rhombohedral-stacked MoS2 bilayer in the AbA BcB configuration, in-plane lattice strained +4% along both axes, site letters run upward, cations lowercase and anions uppercase by rev-vdW-DF2 (remark: not checked against measurements) -> change in electrostatic potential from the bottom vacuum to the top vacuum -75.4 mV, interlayer shear mode frequency in the rigid-layer approximation 23.5 1/cm, interlayer breathing mode frequency in the rigid-layer approximation 38.4 1/cm, K-point splitting of the top two valence bands 81 meV, mean on-site electrostatic potential of the top layer with respect to that of the bottom layer -74.4 mV
a bilayer of GaSe-type Ga2SSe (Se-Ga-Ga-S from the bottom) on H-MoTe2 in AbA BccB stacking, sites lettered from the bottom, anions in capitals, strained to a common lattice by optB86b-vdW (remark: not checked against measurements) -> change in electrostatic potential from the bottom vacuum to the top vacuum -245.5 mV, interlayer shear mode frequency in the rigid-layer approximation 15.3 1/cm, interlayer breathing mode frequency in the rigid-layer approximation 26.0 1/cm
antiparallel bilayer of CdI2-type ZnCl2 on H-MoTe2 midway between AbA BaC and AbA CbA stacking, stacking listed bottom to top, anions in uppercase, layers strained to a common in-plane lattice constant by rev-vdW-DF2 (remark: not checked against measurements) -> change in electrostatic potential from the bottom vacuum to the top vacuum 116.0 mV
antiparallel bilayer of PtS2 on HfS2 midway between AbC AcB and AbC BaC stacking, stacking listed bottom to top, anions in uppercase, layers strained to a common in-plane lattice constant by rev-vdW-DF2 (remark: not checked against measurements) -> change in electrostatic potential from the bottom vacuum to the top vacuum -78.1 mV
3-layer stack of GaSe in AbbA CaaC AccA stacking, site letters run upward through the stack, cations lowercase and anions uppercase by HSE06-D3(BJ) on r2SCAN+rVV10 geometries (remark: not checked against measurements) -> change in electrostatic potential from the bottom vacuum to the top vacuum 14.9 mV, out-of-plane dipole moment per unit area P_2D (positive upward) 0.132 pC/m
bilayer H-MoTe2 at 0° twist with the stacking sequence AbA BcB, in-plane lattice strained -2% along both axes, site letters run upward, cations lowercase and anions uppercase by HSE06-D3(BJ) on r2SCAN+rVV10 geometries (remark: not checked against measurements) -> change in electrostatic potential from the bottom vacuum to the top vacuum -41.7 mV
a parallel bilayer of HfSe2 on GaSe in AbbA BcA stacking, sites lettered from the bottom, anions in capitals, strained to a common lattice by HSE06-D3(BJ) on r2SCAN+rVV10 geometries (remark: not checked against measurements) -> change in electrostatic potential from the bottom vacuum to the top vacuum -26.8 mV
an antiparallel bilayer of ZrSe2 in AbC AcB stacking, at -4% biaxial strain, sites lettered from the bottom, anions in capitals by optB86b-vdW (remark: not checked against measurements; rough, as the gap is nearly or fully closed) -> change in electrostatic potential from the bottom vacuum to the top vacuum 21.3 mV, interlayer shear mode frequency in the rigid-layer approximation 13.1 1/cm, interlayer breathing mode frequency in the rigid-layer approximation 32.8 1/cm, mean on-site electrostatic potential of the top layer with respect to that of the bottom layer 1.8 mV